First-principles data

r2SCAN meta-GGA run on Ca4LaZn5 in No. 123 finished: V/N = 24.9 Å^3/atom
r2SCAN meta-GGA run on PrOs2 in P63/mmc finished: Re ε_r at 633 nm wavelength = -4.6, imaginary part of the dielectric function at 633 nm = 35